Computed values

Within r2SCAN, the (100) Ti₄VIr₃ surface (I4/mmm, No. 139) (d_slab = 6.5 Å) is found to have an avg. NN distance rNN of 2.601 angstrom, an extent of the slab's atomic coordinates along the surface normal of 4.637 angstrom and a minimum nearest-neighbour distance of 2.519 angstrom.
the (100) TaNbNi surface (Fddd, No. 70) (d_slab = 6.3 Å) was studied in r2SCAN, where its avg. NN distance rNN equals 2.507 angstrom, its extent of the slab's atomic coordinates along the surface normal equals 4.975 angstrom and its minimum nearest-neighbour distance equals 2.429 angstrom.
The (010) facet of AgGaTe₂ (silver gallium telluride) (P2₁/c, No. 14) (d_slab = 8.2 Å) was studied in HSE06, where its avg. NN distance rNN equals 2.630 angstrom, its extent of the slab's atomic coordinates along the surface normal equals 7.171 angstrom and its minimum nearest-neighbour distance equals 2.512 angstrom.
Within r2SCAN, the (100) surface of YScInN3 (P4/nmm) (8.3 Å film) is found to have an avg. NN distance rNN of 2.232 angstrom, an extent of the slab's atomic coordinates along the surface normal of 6.694 angstrom and a minimum nearest-neighbour distance of 2.157 angstrom.
Within PBEsol, the (10-10) surface of ScTiNi (P-62m) (14.5 Å film) is found to have an avg. NN distance rNN of 2.428 angstrom, an extent of the slab's atomic coordinates along the surface normal of 13.29 angstrom and a minimum nearest-neighbour distance of 2.236 angstrom.
The (100) surface of NiBi (Cmcm) (9.2 Å film) was studied in r2SCAN, where its avg. NN distance rNN equals 2.594 angstrom, its extent of the slab's atomic coordinates along the surface normal equals 7.562 angstrom and its minimum nearest-neighbour distance equals 2.452 angstrom.
Within r²SCAN+D3(BJ), a two-dimensional (2D) nanosheet of Hf₃Ta₂S₂Se₈ (Cm, No. 8) (1 layer thick) is found to have an avg. NN distance rNN of 2.584 angstrom, a thickness t measured between outermost atomic centres of 3.395 angstrom, an a of 3.616 angstrom and a unit-cell edge length b of 31.38 angstrom.
Within r2SCAN, the (110) MoPt₄ surface (I4/mmm, No. 139) (d_slab = 7.7 Å) is found to have an avg. NN distance rNN of 2.663 angstrom, an extent of the slab's atomic coordinates along the surface normal of 5.711 angstrom and a minimum nearest-neighbour distance of 2.580 angstrom.
the (001) alpha-sodium metavanadate surface (d_slab = 11.1 Å) was studied in HSE06, where its avg. NN distance rNN equals 1.796 angstrom, its extent of the slab's atomic coordinates along the surface normal equals 9.863 angstrom and its minimum nearest-neighbour distance equals 1.606 angstrom.
A two-dimensional (2D) nanosheet of TiSnPt₂Se₈ (Cm, No. 8) (2L) was studied in HSE06+D3, where its avg. NN distance rNN equals 2.521 angstrom, its thickness t measured between outermost atomic centres equals 9.318 angstrom and its mean spacing of neighbouring layers equals 6.165 angstrom.
Within PBEsol, the (001) surface of GdP5 (P21/m) (10.4 Å film) is found to have an avg. NN distance rNN of 2.292 angstrom.
the (100) CaLa₂As₂ surface (P4/mbm, No. 127) (d_slab = 12.0 Å) was studied in r2SCAN, where its avg. NN distance rNN equals 2.977 angstrom, its extent of the slab's atomic coordinates along the surface normal equals 10.43 angstrom and its minimum nearest-neighbour distance equals 2.900 angstrom.
the (11-20) BaIrRhCu surface (R3m, No. 160) (d_slab = 4.3 Å) was studied in PBEsol, where its avg. NN distance rNN equals 2.573 angstrom, its extent of the slab's atomic coordinates along the surface normal equals 2.441 angstrom and its minimum nearest-neighbour distance equals 2.391 angstrom.
the (100) CoNi₄Si₁₀ surface (I4/m, No. 87) (d_slab = 8.5 Å) was studied in r2SCAN, where its avg. NN distance rNN equals 2.255 angstrom, its extent of the slab's atomic coordinates along the surface normal equals 7.450 angstrom and its minimum nearest-neighbour distance equals 2.209 angstrom.
Within r²SCAN+D3(BJ), a two-dimensional (2D) nanosheet of ordered W₀.₂Mo₀.₈S₂ (Cm, No. 8) (1 layer thick) is found to have an avg. NN distance rNN of 2.401 angstrom, a thickness t measured between outermost atomic centres of 3.116 angstrom, an a of 3.172 angstrom and a unit-cell edge length b of 27.47 angstrom.
Within PBEsol, the (001) PtNi₂ surface (I4₁/amd, No. 141) (d_slab = 11.0 Å) is found to have an avg. NN distance rNN of 2.499 angstrom, an extent of the slab's atomic coordinates along the surface normal of 9.034 angstrom and a minimum nearest-neighbour distance of 2.457 angstrom.
the (10-10) CaCu₂Si surface (R-3m, No. 166) (d_slab = 5.9 Å) was studied in r2SCAN, where its avg. NN distance rNN equals 2.457 angstrom, its extent of the slab's atomic coordinates along the surface normal equals 4.838 angstrom and its minimum nearest-neighbour distance equals 2.273 angstrom.
the (010) monoclinic Pt₃Si surface (d_slab = 11.7 Å) was studied in r2SCAN, where its avg. NN distance rNN equals 2.360 angstrom, its extent of the slab's atomic coordinates along the surface normal equals 11.14 angstrom and its minimum nearest-neighbour distance equals 2.296 angstrom.
Within r2SCAN, the (110) surface of Nb3Cr (Fm-3m) (6.7 Å film) is found to have an avg. NN distance rNN of 2.701 angstrom, an extent of the slab's atomic coordinates along the surface normal of 4.623 angstrom and a minimum nearest-neighbour distance of 2.611 angstrom.
The (100) surface of YCuO3 (Pnma) (9.3 Å film) was studied in HSE06, where its avg. NN distance rNN equals 1.901 angstrom, its extent of the slab's atomic coordinates along the surface normal equals 7.960 angstrom and its minimum nearest-neighbour distance equals 1.796 angstrom.
the (11-20) BaPtZn surface (P-6m2, No. 187) (d_slab = 4.4 Å) was studied in r2SCAN, where its avg. NN distance rNN equals 2.701 angstrom, its extent of the slab's atomic coordinates along the surface normal equals 3.096 angstrom and its minimum nearest-neighbour distance equals 2.462 angstrom.
The (110) facet of LiI (lithium iodide) (Fm-3m, No. 225) (d_slab = 4.2 Å) was studied in HSE06, where its avg. NN distance rNN equals 2.682 angstrom, its extent of the slab's atomic coordinates along the surface normal equals 2.440 angstrom and its minimum nearest-neighbour distance equals 2.682 angstrom.
the (10-10) Pd₅AgSn₃ surface (P6₃/mcm, No. 193) (d_slab = 13.7 Å) was studied in r2SCAN, where its avg. NN distance rNN equals 2.695 angstrom, its extent of the slab's atomic coordinates along the surface normal equals 11.88 angstrom and its minimum nearest-neighbour distance equals 2.600 angstrom.
Within r2SCAN, the (110) ZrAu surface (P4/nmm, No. 129) (d_slab = 12.4 Å) is found to have an avg. NN distance rNN of 2.811 angstrom, an extent of the slab's atomic coordinates along the surface normal of 10.14 angstrom and a minimum nearest-neighbour distance of 2.750 angstrom.